titanium silicide (TiSi₂) (Fddd, orthorhombic), K diffusion by exchange with a vacancy, on the Si sublattice, in a pair with one Si vacancy, cell setting with a < b < c by PBEsol on r2SCAN geometries (remark: the same calculation in r2SCAN missed its lab check) → activation energy of diffusion at a fixed vacancy concentration 0.30 eV
niobium boride (NbB₂) (P6/mmm, hexagonal), Sb diffusion by exchange with a vacancy, occupying the Nb lattice site, associated with a missing Nb atom by RPBE on r2SCAN geometries (remark: the same calculation in r2SCAN missed its lab check) → activation energy of diffusion at a fixed vacancy concentration 4.72 eV
molybdenum carbide (Mo₂C) (Pbcn, orthorhombic), Re diffusion by exchange with a vacancy, replacing molybdenum, paired with a molybdenum vacancy, with a < c < b by PBEsol on r2SCAN geometries (remark: the same calculation in r2SCAN missed its lab check) → activation energy of diffusion at a fixed vacancy concentration 2.67 eV
RhAl intermetallic (Pm-3m, cubic), Nb diffusion by exchange with a vacancy, occupying the Al lattice site, associated with a missing Al atom by optB86b-vdW on r2SCAN geometries (remark: the same calculation in r2SCAN missed its lab check) → activation energy of diffusion at a fixed vacancy concentration 2.72 eV
tungsten silicide (WSi₂) (I4/mmm, tetragonal), Os diffusion by exchange with a vacancy, occupying the W lattice site, associated with a missing W atom by RPBE on r2SCAN geometries (remark: the same calculation in r2SCAN missed its lab check; may not be converged with the cell's size; an upper bound) → activation energy of diffusion at a fixed vacancy concentration 6.18 eV
tantalum nitride (TaN) (P-6m2, hexagonal), Bi diffusion by exchange with a vacancy, occupying the Ta lattice site, associated with a missing Ta atom by PBEsol on r2SCAN geometries (remark: the same calculation in r2SCAN missed its lab check; a structure wasn't relaxed in its final electronic state) → activation energy of diffusion at a fixed vacancy concentration 3.10 eV
CuAl₂ intermetallic (I4/mcm, tetragonal), Bi diffusion by exchange with a vacancy, occupying the Al lattice site, associated with a missing Al atom by optB86b-vdW on r2SCAN geometries (remark: the same calculation in r2SCAN missed its lab check; an upper bound) → activation energy of diffusion at a fixed vacancy concentration 0.38 eV
molybdenum silicide (MoSi₂) (I4/mmm, tetragonal), Nb diffusion by exchange with a vacancy, occupying the Mo lattice site, associated with a missing Mo atom by RPBE on r2SCAN geometries (remark: the same calculation in r2SCAN missed its lab check; may not be converged with the cell's size; a structure wasn't relaxed in its final electronic state; an upper bound) → activation energy of diffusion at a fixed vacancy concentration 5.83 eV
NiSi2 (Fm-3m), Be migration by the vacancy mechanism, on Si's site, paired with a vacancy of Si by r2SCAN (remark: this method missed its lab check; an upper bound) → activation energy of diffusion at a fixed vacancy concentration 1.68 eV
nickel silicide (Ni₂Si) (Pnma, orthorhombic), Co diffusion by exchange with a vacancy, substitutional on the Ni site, paired with a Ni vacancy, b < a < c setting by optB86b-vdW on r2SCAN geometries (remark: the same calculation in r2SCAN missed its lab check) → activation energy of diffusion at a fixed vacancy concentration 1.28 eV
molybdenum silicide (Mo₃Si) (Pm-3n, cubic), vanadium diffusion by exchange with a vacancy, occupying the Mo lattice site, associated with a missing Mo atom by PBEsol on r2SCAN geometries (remark: the same calculation in r2SCAN missed its lab check) → activation energy of diffusion at a fixed vacancy concentration 3.01 eV
VN (P-6m2), Pt migration by the vacancy mechanism, on N's site, paired with a vacancy of N by RPBE on r2SCAN geometries (remark: the same calculation in r2SCAN missed its lab check; may not be converged with the cell's size; an upper bound) → activation energy of diffusion at a fixed vacancy concentration 2.26 eV
RuSi (Pm-3m), K migration by the vacancy mechanism, on Si's site, paired with a vacancy of Si by RPBE on r2SCAN geometries (remark: the same calculation in r2SCAN missed its lab check; may not be converged with the cell's size) → activation energy of diffusion at a fixed vacancy concentration 1.80 eV
titanium aluminum carbide (Ti₂AlC) (P6₃/mmc, hexagonal), Sc diffusion by exchange with a vacancy, occupying the Al lattice site, associated with a missing Al atom by optB86b-vdW on r2SCAN geometries (remark: the same calculation in r2SCAN missed its lab check; a structure wasn't relaxed in its final electronic state) → activation energy of diffusion at a fixed vacancy concentration 0.95 eV
molybdenum carbide (MoC) (P-6m2, hexagonal), Os diffusion by exchange with a vacancy, occupying the C lattice site, associated with a missing C atom by PBEsol on r2SCAN geometries (remark: the same calculation in r2SCAN missed its lab check) → activation energy of diffusion at a fixed vacancy concentration 1.76 eV
Pd2Si (P-62m), Fe migration by the vacancy mechanism, on Pd's site, paired with a vacancy of Pd by r2SCAN (remark: this method missed its lab check; a lower path may be missing) → activation energy of diffusion at a fixed vacancy concentration 0.90 eV